{"formula": "RbK4AuBi2", "sg": "R-3m", "xc": "DFT (r2SCAN)", "volume [Å³ per atom]": 39}
{"formula": "orthorhombic intermetallic VMnIrNi", "sg": "Pmmm, No. 47", "xc": "DFT (r2SCAN)", "remark": "doubtful", "volume [Å³ per atom]": 13}